Computed values

Mg3P2 in C2/m by SOGGA11 => formation energy per atom -0.90 eV/atom; vs observed: Mg3P2 (cubic, Ia-3): formation enthalpy = -466 kJ/mol
PbZn4S3Se2 in Imm2 by r2SCAN+SOC (remark: doubtful: it includes the strain energy of another functional's geometry) => formation energy per atom -0.76 eV/atom
NbCo2Sb in Fm-3m by MACE-MPA-0 (machine-learned potential) => formation energy per atom 0.01 eV/atom
Hg4ZnSe4Te in Imm2 by GAM => formation energy per atom -0.13 eV/atom
Zn2Hg2STe3 in R3m by SevenNet-l3i5 (machine-learned potential) => formation energy per atom -0.32 eV/atom
D022-MgAl3 by PET-OMat-S (machine-learned potential) => formation energy per atom 0.01 eV/atom
Ti3Al2Cu in P-3m1 by MACE-MPA-0 (machine-learned potential) => formation energy per atom -0.22 eV/atom
HfTi2Zn2Al2 in Cm, Cm order with 70% unlike pairs by r2SCAN+SOC (remark: doubtful: it includes the strain energy of another functional's geometry) => formation energy per atom -0.35 eV/atom
In3AlSn4 in Cmmm by DFT-HSE06 (remark: doubtful: it includes the strain energy of another functional's geometry) => formation energy per atom 0.12 eV/atom
Mo2Zn2C in P63/mmc by PET-OMAD-S (machine-learned potential) => formation energy per atom 0.03 eV/atom
Pb2SeBr2 in R-3m by rev-vdW-DF2 => formation energy per atom -0.90 eV/atom
SrMg2Zn2 in I4/mmm by DFT-HSE06 => formation energy per atom -0.15 eV/atom
Ti6Co5Ir in Immm by MACE-MPA-0 (machine-learned potential) => formation energy per atom -0.47 eV/atom
AgPS2 in P4mm by DFT-r2SCAN => formation energy per atom -0.06 eV/atom
Ru5Ir2Ni in R-3m by DFT-r2SCAN => formation energy per atom 0.40 eV/atom
lutetium oxysulphide (Lu2O2S) in P-3m1 by MACE-MPA-0 (machine-learned potential) => formation energy per atom -3.36 eV/atom
NbHfSTe3 in P3m1 by optB88-vdW (remark: doubtful: it includes the strain energy of another functional's geometry) => formation energy per atom -0.77 eV/atom
HfZr7C4N in R3m by DFT (LDA) => formation energy per atom -1.00 eV/atom
zinc telluride (ZnTe) in P6422 by vdW-DF2 => formation energy per atom -0.36 eV/atom; vs observed: ZnTe (F-43m): formation enthalpy = -28.1 kcal/mol (298 K)
Y3Co7Ru2 in R-3m by DFT-PBEsol => formation energy per atom -0.13 eV/atom
ScAu6Zn in C2/m, C2/m configuration by MACE-MPA-0 (machine-learned potential) => formation energy per atom -0.32 eV/atom
Cd6S2SeTe3 in Cm by AM05 => formation energy per atom -0.45 eV/atom
ScGe2SbTe5 in P3m1 by r2SCAN+rVV10 => formation energy per atom -0.44 eV/atom
BeHg2Se2Te in P3m1 by DFT (LDA) (remark: doubtful: it includes the strain energy of another functional's geometry) => formation energy per atom -0.27 eV/atom